{"compound": "NaInSi2O6 clinopyroxene(1 1 -1) slab", "method": "r2SCAN", "ionisation energy [eV]": 6.5}
{"compound": "ordered Mg0.25Cd0.5Zn0.25Se", "space_group": "I-42m", "system": "temperature: 300", "method": "Boltzmann equation in r2SCAN+rVV10", "average lattice thermal conductivity at 300 K from the Boltzmann transport equation with r2SCAN [W m-1 K-1]": 5.79, "worst-direction phonon thermal conductivity kph at 300 K (Boltzmann transport, r2SCAN) [W m-1 K-1]": 5.22, "κL anisotropy (max/min) at 300 K from the r²SCAN phonon BTE": 1.17, "mean ratio of phonon line width to phonon frequency at 300 K (DFT-BTE, r2SCAN) [%]": 1.50, "proportion of κL due to wave-like phonon tunnelling at 300 K (Boltzmann equation, r2SCAN) [%]": 2.00}
{"compound": "BaTaO3", "space_group": "Pm-3m", "system": "temperature: 300", "method": "Boltzmann equation in PET-MAD, on a structure that the potential relaxed and DFT didn't", "ratio of coherences' conductivity κC to total lattice thermal conductivity at 300 K (Boltzmann equation, machine-learned force field) [%]": 1.01, "fraction of the scattering of heat-carrying phonons arising from four-phonon (4ph) processes at 300 K in a Boltzmann transport calculation with a machine learning interatomic potential (MLIP) [%]": 8.8, "phonon MFP at 50% of cumulative κL at 300 K from the Boltzmann transport equation with an MLIP [nm]": 33.8, "MLIP lattice thermal conductivity in the a direction at 300 K from the phonon BTE [W m-1 K-1]": 18.41, "b-axis lattice thermal conductivity at 300 K (machine-learned interatomic potential, phonon BTE) [W m-1 K-1]": 18.41, "κL along c at 300 K (MLIP-BTE) [W m-1 K-1]": 18.41}
{"compound": "Zr10Ga3Bi3", "space_group": "P-62m", "method": "r2SCAN", "bulk modulus B0 [GPa]": 111}
{"compound": "ScTaC", "space_group": "R-3m", "system": "spin-orbit: if heavy", "method": "Ziman's formula (on r2SCAN's electron-phonon coupling, with PBEsol's spin-orbit correction)", "phonon-limited TCR at 300 K (r2SCAN, including any SOC correction) [% per K]": 0.429}
{"compound": "MgGe(BO3)2", "space_group": "R-3", "method": "HSE06", "heat of formation [eV atom⁻¹]": -2.4}
{"compound": "lanthanum yttrium oxide (LaYO3)", "space_group": "Ibca", "method": "HSE06", "heat of formation [eV atom⁻¹]": -3.6}
{"compound": "InVO4", "space_group": "Cmcm", "method": "Slack's formula on r2SCAN's elastic constants", "lattice thermal conductivity at 300 K from the Slack model [W m-1 K-1]": 5.3}
{"compound": "ZnIn2Te4", "space_group": "I-4", "system": "bands: hse06, direction: fastest, kelvin: 300, field: 100, length: 50, height: 0.34", "method": "ensemble Monte Carlo (on r2SCAN's valleys corrected by HSE06, with an input set by hand)", "remark": "with an input chosen by hand", "average electron transit velocity for the first 50 nm traveled in a 100 kV/cm field [10⁷ cm/s]": 2.59, "electron drift mobility in the field direction from Monte Carlo simulation [cm²/(V s)]": 1100}
{"compound": "Na5Ag2Tl5", "space_group": "R-3m", "method": "r2SCAN", "bulk modulus B0 [GPa]": 27}
{"compound": "Ta3Te2", "space_group": "I4/mmm", "method": "the Boltzmann equation for a metal (r2SCAN, scaled by Ziman's formula, with PBEsol's spin-orbit correction)", "ρph(77 K) from Ziman's formula (r2SCAN, with any SOC correction) [μΩ·cm]": 8.47}
{"compound": "ZrTi2Ge", "space_group": "Cmcm", "method": "r2SCAN", "heat of formation [eV atom⁻¹]": -0.6}
{"compound": "InAl2Sb3", "space_group": "Cc", "method": "r2SCANh", "static dielectric constant κ": 12}
{"compound": "ordered ZnSe0.75S0.25", "space_group": "R3m", "method": "r2SCAN", "κL along a at 300 K (BTE, r2SCAN) [W m-1 K-1]": 15.89, "BTE-calculated b-direction phonon thermal conductivity κph at 300 K in r2SCAN [W m-1 K-1]": 15.89, "c-axis lattice thermal conductivity at 300 K from the Boltzmann transport equation with r2SCAN [W m-1 K-1]": 14.27, "thermal-conductivity-weighted median phonon mean free path at 300 K from r2SCAN BTE calculations [nm]": 212.0, "directionally averaged lattice thermal conductivity κl at 300 K for a monoisotopic composition (Peierls–Boltzmann equation, r2SCAN) [W m-1 K-1]": 16.02, "r2SCAN BTE 4ph share of heat-carrying phonon scattering at T = 300 K [%]": 15.0}
{"compound": "BaIrO4", "space_group": "P-1", "method": "r2SCAN", "thermal-conductivity-weighted median phonon mean free path at 300 K from r2SCAN BTE calculations [nm]": 7.2, "r2SCAN BTE 4ph share of heat-carrying phonon scattering at T = 300 K [%]": 16.5}
{"compound": "stannite CuZn2InS4", "space_group": "I-42m", "method": "HSE06", "heat of formation [eV atom⁻¹]": -0.8}